DFT results

compound; space group; system; theory; remark; result
Sr₂AgZn; P4/mmm, tetragonal; -; N12; -; density of states within about 0.4 eV of the Fermi level 0.734 states/eV per atom
YAu2Al2; I4/mmm; neutral Y vacancy, 25-atom cell; HSE06; -; density of states within about 0.4 eV of the Fermi level 0.418 states/eV per atom
NbS; P3̄m1, trigonal; Zr_Nb, substituted fraction x = 1/18; PBEsol; -; density of states within about 0.4 eV of the Fermi level 0.600 states/eV per atom
Sc₅Si₂Sb; Fmmm, orthorhombic; -; r2SCAN; -; density of states within about 0.4 eV of the Fermi level 1.098 states/eV per atom
CuSn₂; Pnma, orthorhombic; -; r2SCAN+SOC; -; density of states within about 0.4 eV of the Fermi level 0.378 states/eV per atom
Ba₃Ru₂BiO₉; P3̄m1, trigonal; N_O (next to 1 Ru), substituted fraction x = 1/18; r2SCAN; -; density of states within about 0.4 eV of the Fermi level 0.544 states/eV per atom
La₅B₂N₄O₂; P1̄, triclinic; S_O, substituted fraction x = 1/4; r2SCAN; -; density of states within about 0.4 eV of the Fermi level 0.244 states/eV per atom
MgTiTa; P4/nmm, tetragonal; -; HSE12; -; density of states within about 0.4 eV of the Fermi level 0.581 states/eV per atom
MgAg₂Cu; I4̄m2, tetragonal; Hᵢ×, 36-atom supercell; PBEsol; -; density of states within about 0.4 eV of the Fermi level 0.280 states/eV per atom
ordered Hf₀.₅Zr₁.₅AlC; P3m1, trigonal; Ge_C (next to 6 Zr), substituted fraction x = 1/8; r2SCAN; -; density of states within about 0.4 eV of the Fermi level 0.364 states/eV per atom
Ti₂InS; R3m, rhombohedral; Se_S, substituted fraction x = 1/7; r2SCAN+SOC; -; density of states within about 0.4 eV of the Fermi level 0.735 states/eV per atom
AlB2-type YB₂; -; In_Y, substituted fraction x = 1/8; r2SCAN+SOC; -; density of states within about 0.4 eV of the Fermi level 0.289 states/eV per atom
lacunar spinel V4GaSe8; F-43m; -; rMS-RPBEl; -; "density of states within about 0.4 eV of the Fermi level 0.229 states/eV per atom; spin polarisation near the Fermi level -37.69 %; largest spin moment on one atom 1.362 μB"
Y₅Zn₂Bi; I4/mcm, tetragonal; Vac_Y× (12-fold site), 32-atom supercell; HISS; -; density of states within about 0.4 eV of the Fermi level 0.516 states/eV per atom
Ta4V4GaGe3; P2/m; -; r2SCAN; -; "density of states within about 0.4 eV of the Fermi level 0.646 states/eV per atom; shear modulus (Hill average) 103.6 GPa; Young's modulus (Hill average) 265.2 GPa; energy of mixing from TaVGa and TaVGe in the Imma structure -10.76 meV/atom; Poisson's ratio (Hill average) 0.280; longitudinal speed of sound in a polycrystal 5.502 km/s"
La3Rh2Ag2Ge4; Immm; Pd substituting for Ag, 1 in 6; r2SCAN; -; density of states within about 0.4 eV of the Fermi level 0.588 states/eV per atom
Ga3PSb2; P3m1; Ge substituting for Ga (next to 1 P and 3 Sb), 8.33% Ge; LDA; -; density of states within about 0.4 eV of the Fermi level 0.181 states/eV per atom
HfAgZn; P4/nmm; neutral Hf vacancy, 24-atom cell; PBEsol; -; density of states within about 0.4 eV of the Fermi level 0.535 states/eV per atom
NiAlGe; F-43m; Co substituting for Ni, 1 in 8; MS-B86bl; -; density of states within about 0.4 eV of the Fermi level 0.371 states/eV per atom
Zr₃Ti₂Pt₃; P6₃/mcm, hexagonal; Zrᵢ×, 32-atom supercell; PBEsol; -; density of states within about 0.4 eV of the Fermi level 1.045 states/eV per atom
Si₁₁C; P3m1, trigonal; -; PBEsol; -; density of states within about 0.4 eV of the Fermi level 0.086 states/eV per atom
TiAu₂Sn; P4/mmm, tetragonal; Vac_Ti×, 32-atom supercell; r2SCAN+D3(BJ)+SOC; -; density of states within about 0.4 eV of the Fermi level 0.622 states/eV per atom
Ca3ZrPd4; P4/mmm; Hf substituting for Zr, 1 in 4; r2SCAN+SOC; -; density of states within about 0.4 eV of the Fermi level 0.465 states/eV per atom
NiAl₂O₄; I4₁/amd, tetragonal; Ta_Ni, substituted fraction x = 1/4; LDA; -; "density of states within about 0.4 eV of the Fermi level 0.374 states/eV per atom; spin polarisation near the Fermi level -82.22 %; net spin moment of the cell 3 μB; largest spin moment on one atom 1.243 μB"
hcp Ag; -; -; HSE03; -; density of states within about 0.4 eV of the Fermi level 0.261 states/eV per atom
CuNiIrS₄; Imma, orthorhombic; Ni_Ir×, 28-atom supercell; SG4; -; density of states within about 0.4 eV of the Fermi level 0.520 states/eV per atom
Cu9Al2Ge; P4/mmm; neutral O interstitial, 48-atom cell; r2SCAN; -; density of states within about 0.4 eV of the Fermi level 0.277 states/eV per atom
Hf₂Au₂In; P4₂/mnm, tetragonal; Tl_In, substituted fraction x = 1/8; HSE06; -; density of states within about 0.4 eV of the Fermi level 0.410 states/eV per atom
Sr2AgGeSi2; Fmmm; C substituting for Si, 1 in 8; rSCAN; -; density of states within about 0.4 eV of the Fermi level 0.197 states/eV per atom
Rb₂TcF₆; P3̄m1, trigonal; Tcᵢ×, 27-atom supercell; r2SCAN; doubtful: the cell isn't fully relaxed; density of states within about 0.4 eV of the Fermi level 0.491 states/eV per atom
Pt₅Pd; P4/mmm, tetragonal; Bᵢ×, 24-atom supercell; HSE06; -; density of states within about 0.4 eV of the Fermi level 1.088 states/eV per atom
Co₅Ni₇B₄; P1, triclinic; -; HISS; -; "density of states within about 0.4 eV of the Fermi level 0.159 states/eV per atom; spin polarisation near the Fermi level 19.96 %; largest spin moment on one atom 2.278 μB"